Calculated properties

Compound  Space group  Theory  Mean C–neighbor distance (4 nearest neighbors) [Å]
PbSiGeC  #24  GGA-PBEsol  2.130
CSi₃  #8  r²SCAN  1.939